First-principles data

| formula | space group | case | method | remark | isotropic component of the sulfur-33 hyperfine interaction [MHz] | ³³S anisotropic hf interaction constant b (A$_{parallel}$ = a$_{iso}$ + 2b) [MHz] |
|---|---|---|---|---|---|---|
| monoclinic HfO$_2$ | P2$_1$/c, no. 14 | H$_\text{i}$-S$_\text{O}$ associate, charge 0, spin 1/2, on the O site with 3 Hf at a mean 2.08 Å, about C1 symmetry, nucleus: S with 1 H at 1.84 Å and 3 Hf at 2.39 to 2.57 Å, part of the defect, 1.84 Å from the atom with the most spin | DD-PBE0 on HSE06 geometries | this charge is never the stable one; the isotropic part lacks core polarization | 18.7 | 33.0 |